Simulation summary

* Hf2Ti2C3 (space group C2/m), (001) surface, ending in Ti over C: r²SCAN scalar surface stress ½ Tr f (positive if tensile) 1.2 N/m
* diamond-cubic germanium (space group No. 227), hydrogen interstitial migration, charge state -1: r²SCAN migration barrier in all three dimensions 0.60 eV